{"formula": "Ru(0001), with a quarter layer of O in hcp hollows (2×2) versus amorphous SiO2 with 4.1 OH per nm²", "case": "initial uptake of MoOCl4 with no inhibitor, precursor at 10 Pa", "xc": "transition-state theory on rev-vdW-DF2//r²SCAN+rVV10 (no better than guessing on published processes)", "remark": "this method missed its lab check on sticking probabilities; first steps on ideal surfaces, not a film's selectivity; one patch of a glass that a learned potential made; the slab has a lower form; this approach missed its lab check on selectivity; uptake on O-covered Ru may be too high", "log10 of the uptake rate on O-covered Ru over that on SiO2 (250 °C)": 2.3, "log10 of the uptake rate on O-covered Ru over that on SiO2 (400 °C)": 2.9, "log10 of the uptake rate on O-covered Ru over that on SiO2 (550 °C)": 3.2}